DFT results

Calculations on an O atom (bonded to 2 In and 1 Zn; to 3 In and 1 Zn without the defect; 1.72 Å from the defect) at an O vacancy (charge +2; the missing O was bonded to 2 In, 1 Ga and 1 Zn; nearest metals Zn at 2.3 Å, In at 2.5 Å, In at 2.7 Å, Ga at 2.9 Å and In at 3.1 Å) in a-InGaZnO (In:Ga:Zn = 3:1:1) with LAK on r²SCAN geometries (remark: such values missed their lab check; a learned potential made the glass; the sign means little, as η is near 1) yield a ¹⁷O C_Q of 2.48 MHz.
Calculations on an O atom (bonded to 1 In and 3 Zn; 3.20 Å from the defect) at an O vacancy (charge 0; the missing O was bonded to 1 In and 2 Zn; nearest metals In at 1.3 Å, Zn at 1.7 Å, Zn at 2.7 Å, Zn at 2.8 Å and Zn at 3.2 Å) in amorphous In-Ga-Zn oxide (In:Ga:Zn = 5:1:6) with LAK on r²SCAN geometries (remark: such values missed their lab check; a learned potential made the glass; includes a lasting rearrangement of the glass) yield a ¹⁷O C_Q of 2.16 MHz.
With LAK on r²SCAN geometries, we obtain for an O atom (bonded to 1 In and 2 Ga; 3.36 Å from the defect) at an O vacancy (charge +2; the missing O was bonded to 1 In and 2 Ga; nearest metals In at 2.3 Å, Ga at 2.3 Å, Ga at 2.4 Å, In at 2.9 Å and In at 3.4 Å) in a-InGaZnO (In:Ga:Zn = 3:2:1) (remark: such values missed their lab check; a learned potential made the glass; includes a lasting rearrangement of the glass) a ¹⁷O C_Q of 5.18 MHz.
With r2SCAN meta-GGA, we obtain for an O atom (bonded to 4 Zn at 1.91 to 2.08 Å) in gallium zinc oxide (amorphous, 1 Ga per 5 Zn) (quenched sample no. 7, free of defects) (remark: such values missed their lab check; a learned potential made the glass) a ¹⁷O C_Q of -1.64 MHz and an electric field gradient asymmetry parameter of 0.27.
Calculations on an O atom (bonded to 3 In at 2.06 to 2.13 Å) in indium gallium oxide (amorphous, 2 In per 1 Ga) (quenched sample no. 3, free of defects) with HSE06 on r²SCAN geometries (remark: such values missed their lab check; a learned potential made the glass) yield a ¹⁷O C_Q of 5.12 MHz.
Calculations on an O atom (bonded to 1 In and 3 Ga; to 1 In and 2 Ga without the defect; 2.96 Å from the defect) at interstitial H (charge -1; as H on metal; nearest metals In at 1.8 Å, In at 2.1 Å, Ga at 2.7 Å, In at 3.2 Å and Ga at 3.4 Å) in amorphous In-Ga oxide (In:Ga = 1:1) with r2SCAN meta-GGA (remark: such values missed their lab check; a learned potential made the glass; usually not the lowest form at this charge; includes a lasting rearrangement of the glass) yield a ¹⁷O C_Q of 1.58 MHz and an electric field gradient asymmetry parameter of 0.29.
With LAK on r²SCAN geometries, we obtain for an O atom (bonded to 3 In and 1 Ga; 3.79 Å from the defect) at interstitial H (charge -1; as a hydroxyl; nearest metals Ga at 2.3 Å, Ga at 2.4 Å, In at 2.8 Å, In at 3.0 Å and In at 3.1 Å) in indium gallium oxide (amorphous, 3 In per 1 Ga) (remark: such values missed their lab check; a learned potential made the glass; it may ionize in a larger cell; metals trap two of the electrons, and in HSE06 such forms are almost never as stable as charge +1) a ¹⁷O C_Q of -3.08 MHz.
Calculations on an O atom (bonded to 2 In, 1 Ga and 1 Zn at 1.96 to 2.25 Å) in amorphous In-Ga-Zn oxide (In:Ga:Zn = 2:1:3) (defect-free, quenched sample 3) with HSE06 on r²SCAN geometries (remark: such values missed their lab check; a learned potential made the glass) yield a ¹⁷O C_Q of 1.71 MHz.